DFT results

Within r2SCAN meta-GGA, Te dissolved in Al at 600 K is found to have a grain boundary segregation free energy of -1.05 eV, a lowest site segregation energy ΔE_seg of -1.28 eV and a ΔV per solute atom of 14.3 Å^3.

Within r2SCAN meta-GGA, I dissolved in Cu at 600 K is found to have a grain boundary segregation free energy of -1.27 eV, a lowest site segregation energy ΔE_seg of -1.49 eV and a ΔV per solute atom of 16.4 Å^3.

Within r2SCAN meta-GGA, Ba dissolved in Cu at 900 K is found to have a grain boundary segregation free energy of -2.22 eV, a lowest site segregation energy ΔE_seg of -2.83 eV and a ΔV per solute atom of 25.4 Å^3.

Within r2SCAN meta-GGA, Li dissolved in Cu at 600 K is found to have a grain boundary segregation free energy of -0.236 eV, a lowest site segregation energy ΔE_seg of -0.238 eV and a ΔV per solute atom of 0.374 Å^3.

V in Cu at 550 K was studied in r2SCAN meta-GGA, where its grain boundary segregation free energy equals -0.332 eV, its lowest site segregation energy ΔE_seg equals -0.405 eV and its ΔV per solute atom equals 3.91 Å^3.

Ir dissolved in Ag at 900 K was studied in r2SCAN meta-GGA, where its grain boundary segregation free energy equals -0.016 eV, its lowest site segregation energy ΔE_seg equals -0.012 eV and its ΔV per solute atom equals -4.50 Å^3.

Within r2SCAN meta-GGA, La dissolved in Cu at 750 K is found to have a grain boundary segregation free energy of -1.88 eV, a lowest site segregation energy ΔE_seg of -2.42 eV and a ΔV per solute atom of 22.4 Å^3.

Hg dissolved in Cu at 800 K was studied in r2SCAN meta-GGA, where its grain boundary segregation free energy equals -0.498 eV, its lowest site segregation energy ΔE_seg equals -0.887 eV and its ΔV per solute atom equals 9.76 Å^3.

In in Cu at 550 K was studied in r2SCAN meta-GGA, where its grain boundary segregation free energy equals -0.578 eV, its lowest site segregation energy ΔE_seg equals -0.925 eV and its ΔV per solute atom equals 9.81 Å^3.

K dissolved in Cu at 800 K was studied in r2SCAN meta-GGA, where its grain boundary segregation free energy equals -1.80 eV, its lowest site segregation energy ΔE_seg equals -1.99 eV and its ΔV per solute atom equals 16.7 Å^3.

La in Ag at 750 K was studied in r2SCAN meta-GGA, where its grain boundary segregation free energy equals -0.918 eV, its lowest site segregation energy ΔE_seg equals -1.13 eV and its ΔV per solute atom equals 19.2 Å^3.

Within r2SCAN meta-GGA, I dissolved in Al at 600 K is found to have a grain boundary segregation free energy of -1.79 eV, a lowest site segregation energy ΔE_seg of -2.25 eV and a ΔV per solute atom of 18.7 Å^3.

Within r2SCAN meta-GGA, Mn dissolved in Al at 850 K is found to have a grain boundary segregation free energy of -0.103 eV, a lowest site segregation energy ΔE_seg of -0.162 eV and a ΔV per solute atom of -4.15 Å^3.